Calculated properties

Calculations on Mo2W2Ta in Fmm2 with r²SCAN+rVV10 yield a density of states within about 0.2 eV of the Fermi energy of 0.428 states/eV per atom. With GGA-PBEsol, we obtain for Co2Y2O3S3 in P-4m2 a density of states within about 0.2 eV of the Fermi energy of 0.646 states/eV per atom, a DOS spin polarization near E_F of -32.19 % and a largest on-site spin moment of 0.483 Bohr magnetons.